At the r2SCAN+rVV10 level, the band of the rock of CH3 bonded to Si (mixed with the antisymmetric Si-C stretch of CH3 bonded to Si; the 2nd highest in wavenumber of 3 such; 2 modes per cell) at the reacting site before the step O-SiMe3* + SiH(NMe2)3 → O-SiH(NMe2)2* + SiMe3(NMe2) (earlier: SiMe3(NMe2) binds at O-H and loses NMe2 as HNMe2) on hydroxylated α-cristobalite SiO2(101) (single silanols, 4.9 OH/nm²) (computational cell 1.6 nm² in area) (remark: such values missed their lab check in r2SCAN+rVV10) shows an intensity-weighted average harmonic wavenumber of 762 cm⁻¹ and a harmonic wavenumber ν̃ of the deuterated analogue (D instead of H) of 621 cm⁻¹.
At the DFT-PBEsol level, the band of the rock of SiH2 bonded to Ge and Si (mixed with the rock of SiH3 bonded to Si; one mode per cell) at the reacting site after the step Si2H6(g) → Si2H5* + H* (at two bonded surface atoms (bare Si and bare Ge)) on otherwise H-covered Si(110) (1.3 nm² cell) (remark: the product may have lower forms; less sure, as it couples to atoms that were held) shows a harmonic vibrational frequency of 305 cm⁻¹.
At the r2SCAN+rVV10 level, the band of the O-H stretch of OH bonded to Hf (one mode per cell) at the reacting site before the step O-H* + O-MoO2Cl* → (O)2MoO2* + HCl (earlier: MoO2Cl2 binds at O-H and loses Cl as HCl) on hydroxylated (-111) surface of monoclinic HfO2 with 2.3 terminal OH/nm² and 2.3 bridging OH/nm² (computational cell 1.3 nm² in area) (remark: such values missed their lab check in r2SCAN+rVV10; other bonds also changed, which the equation doesn't show) shows a harmonic vibrational frequency of 3814 cm⁻¹, an anharmonic wavenumber ν̃_anh (Morse approximation) of 3628 cm⁻¹ and a harmonic wavenumber ν̃ of the deuterated analogue (D instead of H) of 2776 cm⁻¹.
According to rev-vdW-DF2, the band of the skeletal bend at CH bonded to two C and N (mixed with the rock of CH3 bonded to C; the 2nd highest in wavenumber of 3 such; one mode per cell) at the reacting site after the step SiH3(NiPr2) → SiH3* + NiPr2* on Ru(0001) (clean) (computational cell 1.0 nm² in area) (remark: such values missed their lab check in r2SCAN+rVV10; the product may have lower forms) has a harmonic vibrational frequency of 356 cm⁻¹.
According to DFT-PBEsol, the band of the bend of NH bonded to Hf and N (mixed with the twist of NH2 bonded to Hf and N; one mode per cell) at the reacting site after the step N-HfCl3* + N2H4 → N-HfCl2(NHNH2)* + HCl (earlier: HfCl4 binds at N-H and loses Cl as HCl) on β-Si3N4(0001) covered with NH2 (6.0 nm⁻²) and NH (6.0 nm⁻²) (computational cell 1.5 nm² in area) (remark: such values missed their lab check in r2SCAN+rVV10; the product may have lower forms) has a harmonic vibrational frequency of 1314 cm⁻¹.